First-principles data

Task: estimate the r²SCAN result for Cu2Ga2Te3S in C2 (remark: no self-trapped carrier was found).
Answer: self-trapped hole (STH) binding energy 0.00 eV